When tetrakis(dimethylamido)hafnium adsorbed on amorphous HfO2 with 6.7 F per nm² (1.19 nm² cell, gas at 10 Pa) is calculated with transition-state theory on HSE06-D3(BJ)//r²SCAN+rVV10 (remark: not checked against measurements; one patch of a glass that a learned potential made; the slab has a lower form), the log10 of the fractional coverage of physisorbed or chemisorbed intact molecules in equilibrium with the gas at 250 °C, not counting reactions is 0.0.
We ran transition-state theory on optB88-vdW//r²SCAN+rVV10 on bis(diethylamino)silane adsorbed on a full inhibitor layer of aniline (bound by aniline → C6H6N* + ½ H2; 2.7 per nm²), less one molecule per cell, on clean W(110) (supercell area 1.48 nm², p_gas = 10 Pa) (remark: not checked against measurements; with estimated vibrations) and found that its log10 of the fractional coverage of physisorbed or chemisorbed intact molecules in equilibrium with the gas at 250 °C, not counting reactions is 0.0.
When dicarbonyl(methylcyclopentadienyl)(nitrosyl)molybdenum adsorbed on a full inhibitor layer of bis(dimethylamino)dimethylsilane (bound by SiMe2(NMe2)2 + H* → SiC4H12N* + C2H7N; 2.1 per nm²) on amorphous SiO₂ surface with an OH density of 4.1 nm⁻² (supercell area 1.45 nm², p_gas = 10 Pa) is calculated with transition-state theory on rev-vdW-DF2//r²SCAN+rVV10 (remark: not checked against measurements; one patch of a glass that a learned potential made; the slab has a lower form; with estimated vibrations), the log10 of the fractional coverage of physisorbed or chemisorbed intact molecules in equilibrium with the gas at 250 °C, not counting reactions is -7.9.
When tricarbonyl(cycloheptatriene)molybdenum adsorbed on a full inhibitor layer of ethanol (bound by EtOH → C2H5O* + ½ H2; 6.7 per nm²), less one molecule per cell, on clean TiN(100) surface (supercell area 1.78 nm², p_gas = 10 Pa) is calculated with transition-state theory on rev-vdW-DF2//r²SCAN+rVV10 (remark: not checked against measurements; with estimated vibrations), the log10 of the fractional coverage of physisorbed or chemisorbed intact molecules in equilibrium with the gas at 250 °C, not counting reactions is -9.8.